{"formula": "Ta2PtSe7", "sg": "C2/m", "case": "(201) surface", "xc": "r²SCAN+rVV10", "workfunction [eV]": 5.43}
{"formula": "Ni2B", "sg": "Cmce", "case": "(110) surface, no spin", "xc": "DFT-r2SCAN", "workfunction [eV]": 4.71}
{"formula": "(010) Ni8Zn2N3 surface", "sg": "Cmmm", "case": "spin polarisation off", "xc": "DFT-r2SCAN", "workfunction [eV]": 4.96}
{"formula": "Y3Th2Sn3", "sg": "P63/mcm", "case": "(0001) surface", "xc": "DFT-r2SCAN", "workfunction [eV]": 3.01}